First-principles data

| compound | symmetry | method | resistivity times mean free path along worst axis [×10⁻¹⁶ Ω m²] | spin polarisation of current [%] |
|---|---|---|---|---|
| CoNi2Pt | I4/mmm | DFT-r2SCAN | 6.64 | 31 |